Computed values

- tetragonal Bi₂O₂Se (bismuth oxyselenide) (space group I4/mmm), Zn_Bi, sublattice concentration 1/10: r2SCAN substitution energy 0.8 eV
- hexagonal Ga₂TeSe (space group P6̄m2), Sb_Te, sublattice concentration 1/8: LDA (remark: doubtful: it includes the strain energy of another functional's geometry) substitution energy 1.1 eV
- perovskite lanthanum scandate, Se_O (4-fold site), sublattice concentration 1/24: r2SCAN substitution energy 5.1 eV
- NiAs-type SnCu, Au_Sn, sublattice concentration 1/16: MS-PBEl (remark: doubtful: it includes the strain energy of another functional's geometry) substitution energy 0.5 eV
- rhombohedral InAlSb₂ (space group R3m), Ge_Al (site 2 of 2), sublattice concentration 1/8: rVV10 (remark: doubtful: it includes the strain energy of another functional's geometry) substitution energy 0.9 eV
- orthorhombic Fr₂Pd₃Te₄ (space group Fmmm), Cs_Fr, sublattice concentration 1/8: BEEF-vdW (remark: doubtful: it includes the strain energy of another functional's geometry) substitution energy -0.1 eV
- orthorhombic Fe₂Pd₃Ni₃ (space group Pmmm), Pt_Ni (site 2 of 3), sublattice concentration 1/12: r2SCAN substitution energy -0.3 eV
- WInO4 (space group P21/c), N substituting for O (2-fold site), 1 in 16: r2SCAN+D3(BJ)-ATM (remark: doubtful: it includes the strain energy of another functional's geometry) substitution energy 2.4 eV